First-principles data

Ca4SbAsBr2 in I-4m2 by LDA => electron effective mass m* 0.35 m_e
GaAl7P2As6 in Pm by HLE17 => electron effective mass m* 0.19 m_e
LaH2I in R-3m by r2SCAN+rVV10 => electron effective mass m* 1.85 m_e
ScInO3 in P63/mmc by r2SCAN => electron effective mass m* 0.31 m_e
C23H6F10O2S2 in P-1, at 2 GPa by r2SCAN+D3(BJ) => electron effective mass m* 5.25 m_e
Al4 As4 In1 P1 in R3m by SCAN => electron effective mass m* 0.34 m_e
B2 Ga5 In1 P8 in R3m by r2SCAN (remark: doubtful: the gap is so narrow that the bands may be inverted) => electron effective mass m* 0.23 m_e
Li1 O2 Yb1 in R-3m by r2SCAN => electron effective mass m* 0.78 m_e
C10H6O6 in C2/c, at 4.5 GPa by HSE06+D3(BJ) => electron effective mass m* 2.13 m_e
La1 Rb2 Te4 Y1 in P2/m by HSE06 (remark: doubtful) => electron effective mass m* 0.50 m_e
C1 O1 Te1 in R3m by LDA => electron effective mass m* 0.83 m_e
Ba1 Mg2 O7 Si2 in C2/c, +2% uniaxial strain along [100], other dimensions held by r2SCAN => electron effective mass m* 0.43 m_e
P4 Sn3 in P-43m by OFR2 => electron effective mass m* 0.32 m_e
Cd3 Mg3 S2 Se4 in P3m1, -3% uniaxial strain along [11-20], other dimensions held by HSE06 => electron effective mass m* 0.19 m_e
Ni1 O6 S1 Sr1 in P312 by MS1 => electron effective mass m* 2.83 m_e
N2 O1 in Pnma, at 2 GPa by HSE06+D3 => electron effective mass m* 1.55 m_e
Ca8Bi3PO2 in Amm2 by SG4 => electron effective mass m* 0.22 m_e
O8 Si1 Sn3 in I-42m by vdW-DF => electron effective mass m* 0.09 m_e
Al2 Ba1 O6 Zr1 in R32 by r2SCAN => electron effective mass m* 1.59 m_e
Al3 B1 Ga1 P5 in Cm, +1% uniaxial strain along [001] by PBEsol => electron effective mass m* 0.33 m_e
K2SrTa2O7 in I4/mmm by r2SCAN => electron effective mass m* 0.46 m_e
pyrite-type SiN2 by HSE06 => electron effective mass m* 0.60 m_e
Mo2 Re1 S8 V1 in Imm2, +2.4% biaxial strain in the (010) plane by r2SCAN+D3(BJ) (remark: doubtful: the gap is so narrow that the bands may be inverted) => electron effective mass m* 0.77 m_e
Cl6 K2 Pu1 in P-3m1 by HLE17 (remark: doubtful) => electron effective mass m* 2.39 m_e
F3 In1 in R-3c, -1% biaxial strain in the (0001) plane by LDA => electron effective mass m* 0.66 m_e
O8 P2 Pd3 in P-1 by r2SCAN (remark: doubtful) => electron effective mass m* 1.62 m_e
Ba1 Ca3 O12 in C2 by r2SCAN (remark: doubtful: two programs disagree under PBEsol) => electron effective mass m* 2.67 m_e
C1 Se2 in Cmce, at 3 GPa by HSE06+D3(BJ) => electron effective mass m* 0.68 m_e
Cd3 Se2 Te2 Zn1 in Cm, P1 order with 50% unlike pairs by r2SCAN => electron effective mass m* 0.10 m_e
C6H4F8N2O6 in P-1, -0.5% uniaxial strain along [100] by r2SCAN+rVV10 (remark: doubtful) => electron effective mass m* 8.32 m_e
As1 Ga5 N2 P2 in Imm2 by HSE06 => electron effective mass m* 0.13 m_e
C6H7NO3 in P2_1/m, at 1.5 GPa by LDA => electron effective mass m* 2.62 m_e